Calculated properties

Calculations on O_W in W(100) (site depth 3.1 Å) (off-site relaxation of O) with r2SCAN+rVV10 on rescaled rev-vdW-DF2 geometries (remark: the same calculation in rev-vdW-DF2 missed its lab check on pure metals) yield a reaction energy for substituting O for W, consuming H$_{2}$O(g) and releasing H$_{2}$(g) and W(s) of 3.22 eV and an E$_{segr}$ from a like site at 4.6 Å depth to this site (negative if exothermic) of -0.41 eV.
With RPBE, we obtain for Sc on the Al site at the Σ11 (113)[1-10] symmetric tilt grain boundary in L1_2 Al$_{3}$Sc (a single antisite in a boundary cell of area 1.11 nm²) (remark: not checked against measurements) a Rice-Wang change in work of separation per antisite atom, with the antisite atom at its most stable site on either fracture surface (negative = embrittling) of -0.34 eV.